Simulation summary

With r2SCAN meta-GGA, we obtain for BaRuSbO6 (P312) a rigidity modulus of 40.3 GPa, a modulus of elasticity of 106 GPa, a Poisson's coefficient ν of 0.32, a density ρ of 5.44 g cm⁻³, an incompressibility K of 90.9 GPa and a universal anisotropy index (5G_V/GR + KV/KR − 6) of 1.1.

Calculations on MgNiSi₂O₆ (#15) with r2SCAN+U yield a rigidity modulus of 82.7 GPa, a modulus of elasticity of 206 GPa, a Poisson's coefficient ν of 0.24, a density ρ of 3.89 g cm⁻³, an incompressibility K of 125 GPa and a universal anisotropy index (5G_V/GR + KV/KR − 6) of 0.53.